A (331)-oriented surface of Rh2As (Fm-3m) was studied in r2SCAN+rVV10, where its work function φ equals 4.75 eV.
Within r2SCAN meta-GGA, the (201) surface of Nb10O23 (C2/m) is found to have a work function φ of 3.36 eV.
The (130) surface of Ta3SiN (Cmcm) was studied in r2SCAN meta-GGA, where its work function φ equals 3.99 eV.
A (001)-oriented surface of Ga3NiYNa (I-4m2) (spin-restricted) was studied in r2SCAN meta-GGA, where its work function φ equals 2.82 eV.
The (130) surface of HfTa2N4 (Cmcm) was studied in r2SCAN meta-GGA, where its work function φ equals 2.90 eV.
Within r2SCAN meta-GGA, a (211)-oriented surface of In3Pt3Ge4 (Im-3m) is found to have a work function φ of 4.23 eV.
A (11-20)-oriented surface of Rh3Gd (R-3m) was studied in r2SCAN meta-GGA, where its work function φ equals 4.01 eV.
The (110) surface of Ta4PtZn2 (I4/mmm) was studied in r2SCAN meta-GGA, where its work function φ equals 4.88 eV.
The (0001) surface of Zr3C2O2 (R-3m) was studied in r2SCAN meta-GGA, where its work function φ equals 4.82 eV.
Within r2SCAN meta-GGA, the (211) surface of MgNi4As2 (P42/mnm) (no spin) is found to have a work function φ of 4.58 eV.
Within DFT (PBEsol), a (010)-oriented surface of Ni2La2Si (Cmcm) (spin-restricted) is found to have a work function φ of 2.42 eV.
Within r2SCAN meta-GGA, a (120)-oriented surface of RhNiW2B2 (Pmn21) (spin-restricted) is found to have a work function φ of 5.00 eV.
A (221)-oriented surface of Al2GaZr (P4/mmm) was studied in r2SCAN meta-GGA, where its work function φ equals 4.12 eV.
Within r2SCAN meta-GGA, a (010)-oriented surface of Cu2NiCa2 (Cmcm) (spin-restricted) is found to have a work function φ of 2.65 eV.
Within r2SCAN meta-GGA, a (001)-oriented surface of Pd2RhCa3Sr3 (Pnma) is found to have a work function φ of 2.54 eV.
A (20-21)-oriented surface of PdBa (P63/mmc) was studied in DFT (PBEsol), where its work function φ equals 2.35 eV.
A (11-24)-oriented surface of AlPt2La (P63/mmc) was studied in r2SCAN meta-GGA, where its work function φ equals 3.65 eV.
The (100) surface of CoPd (Cmcm) was studied in RPBE, where its work function φ equals 4.44 eV.
Within r2SCAN meta-GGA, the (102) surface of Nb2CoOsSn2 (I-42d) is found to have a work function φ of 4.29 eV.
Within r2SCAN meta-GGA, a (111)-oriented surface of PtHf3 (Pm-3n) is found to have a work function φ of 3.60 eV.
Within r2SCAN meta-GGA, a (100)-oriented surface of Os2ThP2 (P4/nmm) is found to have a work function φ of 4.06 eV.
Within r2SCAN meta-GGA, a (102)-oriented surface of BiYO (P4/nmm) is found to have a work function φ of 4.15 eV.
A (100)-oriented surface of half-Heusler NiMgSb (spin-restricted) was studied in r2SCAN+rVV10, where its work function φ equals 4.09 eV.
Within DFT (PBEsol), a (110)-oriented surface of Ni2Ta (I4/mmm) (spin-restricted) is found to have a work function φ of 4.85 eV.